Simulation summary

PbSnZn$_{2}$Te$_{4}$ [C2/m, #12] by PBEsol → volume 27 Å3/atom
VRh8 [I4/mmm], at 6 GPa by r2SCAN → volume 13 Å3/atom
Nb$_{2}$Mo$_{5}$ [C2/m, #12] by PBEsol → volume 16 Å3/atom
ScHfIrCo [F-43m, #216], +1% biaxial strain parallel to (110) by PBEsol → volume 16 Å3/atom